Simulation summary

| compound | space group | functional | net moment [μB per atom] |
|---|---|---|---|
| CuS2 | Pnnm | r2SCAN+rVV10 | 0.0 |